{"formula": "ordered W0.25Mo0.75O3", "sg": "Pm, no. 6", "case": "+4.5% biaxial strain in the (001) plane", "xc": "GGA-PBE", "electron effective mass m* [m₀]": 1.69}
{"formula": "wurtzite GaP", "sg": "P63mc, no. 186", "case": "-1% biaxial strain in the (0001) plane", "xc": "AM05", "remark": "doubtful", "electron effective mass m* [m₀]": 0.33, "measured": "unstrained GaP (F-43m): electron mass = 0.35 m_e (298 K)"}
{"formula": "rock-salt LiCl", "xc": "LDA", "electron effective mass m* [m₀]": 0.42}
{"formula": "β-Si3N4", "sg": "P63/m", "case": "+1.5% shear strain between [11-20] and [1-100]", "xc": "GFN1-xTB (tight binding)", "electron effective mass m* [m₀]": 1.27, "measured": "Si3N4 (amorphous): electron mass = 0.5 m_e (film, approximate value)"}